- Al6As3P2Sb (#156): PET-OMat-S (machine-learned potential) E_form -0.21 eV per atom
- PbSe6Sn2Sr (#44): AM05 E_form -0.62 eV per atom
- VIr3 (Pm-3m): revPBE E_form -0.48 eV per atom
- KBiTi2O6 (P4/mmm): PBEsol E_form -2.47 eV per atom
- GeO6SiTi (#3): PBEsol E_form -2.52 eV per atom
- CoNi3Si8 (P4/mmm): PBE E_form -0.40 eV per atom
- Pb3SeTe2 (#156): r2SCAN E_form -0.38 eV per atom
- La2O3 (P6/mmm), started as P-62m: MACE-MPA-0 (machine-learned potential) E_form -3.36 eV per atom; vs measured: La2O3 (A-type, P-3m1): formation enthalpy -1793.7 kJ/mol, or -3.7181 eV/atom (298 K)
- S2Se2SnTi, two-dimensional structure: PBE E_form -0.72 eV per atom
- ordered Sc0.5Al0.5N (#123): LDA E_form -1.79 eV per atom
- CuInNiSn (#31): rev-vdW-DF2 E_form 0.05 eV per atom
- Cl6GaLiPd (#163): PET-MAD-S 1.6 (machine-learned potential) E_form -1.13 eV per atom
- Cr4ZrMo3N8 (Cm): PBEsol E_form -0.70 eV per atom
- GeHfPd4 (#187): SevenNet-l3i5 (machine-learned potential) E_form -0.62 eV per atom
- Cu2IrNi (#8): r2SCAN (remark: doubtful: it includes the strain energy of another functional's geometry) E_form 0.10 eV per atom
- AlCuTi2 (#123): BLYP (remark: doubtful: it includes the strain energy of another functional's geometry) E_form -0.22 eV per atom
- ReSTe (#186): PBE+D3(BJ) E_form -0.10 eV per atom
- Bi2O2Te (R-3m): PBE+D3(BJ) E_form -0.69 eV per atom
- CNRuTa (#123): LDA E_form -0.20 eV per atom
- HfO8Si3 (#156): PBEsol E_form -2.89 eV per atom
- Ba2LaO6Ta (#38): PBE E_form -2.98 eV per atom
- ReS4V (#187): r²SCAN+rVV10 (remark: doubtful: it includes the strain energy of another functional's geometry) E_form -0.76 eV per atom
- ordered In0.75Ga0.25S (#8): PBE+D3(BJ) E_form -0.60 eV per atom
- Zr2Se3Te (P-3m1): r2SCAN (remark: doubtful: it includes the strain energy of another functional's geometry) E_form -1.44 eV per atom